compound & symmetry & theory & calculated gap's slope with the logarithm of the volume [eV] & gap's slope with pressure [meV per GPa] & calculated least direct gap's slope with the logarithm of the volume [eV] \\
\hline
Na2TlVO4 & I-42m, No. 121 & r²SCAN & 1.02 & -21.0 & 1.20 \\